First-principles data

Formula & Space group & Theory & Formation energy E$_{f}$ of the most favorable swap defect between two different elements [eV] \\
\hline
Rb3NaPb4 & Cmcm & r2SCAN+rVV10 & 1.01 \\